Simulation summary

diamond cubic elemental silicon, Se–Ni defect pair (Se$_{\mathrm{Si}}$–Ni$_{\mathrm{i}}$), charge +1, spin 1/2, about Cs symmetry, nucleus: Si with 3 Si at 2.33 to 2.34 Å and 1 Se at 2.49 Å, with the most spin
functional: HSE
remark: probably depends on the cell's size; the isotropic part lacks core polarization
isotropic ²⁹Si hyperfine coupling a: -29.5 MHz
axial ²⁹Si hyperfine coupling b (A∥ = a + 2b): -15.1 MHz